Formula	Space group	Method	Result
silver fluosilicate	P-3m1, No. 164	r2SCAN+rVV10	volume per atom 11.6 Å³ per atom
Na5P3O10	C2/c	GW (G0W0@r2SCAN)	theoretical bandgap 8.65 eV